Calculated properties

We ran r2SCAN+rVV10 on the (010) surface of NiPS in P21/c (10.9 Å film) and found that its work function is 5.5 eV.

We ran PET-MAD-S 1.6+D3(BJ) (machine-learned potential) on a 2D sheet of arsenic trioxide in C2, #5 (3 layers) and found that its cleavage energy is 0.2 J/m².

We ran GGA-PBEsol on the (010) face of Fe-Co-Ni compound Fe₃CoNi₆ in P2₁/m, #11 (6.0 Å film) and found that its surface energy is 2.4 J/m².

We ran HSE12 on the (110) face of lanthanum cobalt palladium phosphide LaCoPdP₂ in P4/nmm, #129 (6.2 Å film) and found that its work function is 4.0 eV.

We ran LDA on the (10-10) face of Zr-Ir-Ni-Zn compound Zr₃IrNi₂Zn₃ in P-62m, #189 (12.2 Å film) and found that its density of states within about 0.2 eV of the Fermi level is 0.814 states/eV per atom.

We ran GGA-PBEsol on Zn at the Ga position in Mg-Zr-Ga compound MgZrGa₂ in P4/mmm, #123 (1 in 16) and found that its substitution energy is 0.2 eV.

When Sn2Si5 in C2/m is calculated with HISS, the theoretical smallest direct gap is 0.986 eV.

When the (100) surface of InGaAs2 in P-4m2 (6.2 Å film) is calculated with HSE06, the theoretical band gap is 0.8 eV. As measured, Ga0.5In0.5As (alloy) has a band gap of 0.8 eV (polycrystal, 100 K, direct, n = 5e16 to 2.5e18 cm-3, photoconductivity).

We ran r²SCAN on Cd substituting for W in scheelite-type BaWO4 in I41/a (1 in 8) and found that its lattice constant a is 5.676 Å, its lattice constant c is 12.82 Å, its mean distance from the doped site to its 4 nearest neighbours is 2.143 Å and its change in volume per atom is 2.176 %.

When the Ni-In compound Ni₃In in Pm-3m, #221 is calculated with r²SCAN, the density of states within about 0.4 eV of the Fermi level is 0.743 states/eV per atom, the spin polarisation near the Fermi level is -52.40 % and the largest spin moment on one atom is 0.340 μB.

We ran r²SCAN on the (10-10) face of Pd-Ag-Sn compound Pd₂AgSn₂ in P-3m1, #164 (3.9 Å film) and found that its mean distance to the nearest neighbour is 2.621 Å, its distance between the film's outermost nuclei is 2.607 Å and its shortest distance between two atoms is 2.592 Å.

When the (110) surface of Fr2Ni3Te4 in Fmmm (11.4 Å film) is calculated with r²SCAN, the surface energy is 0.6 J/m².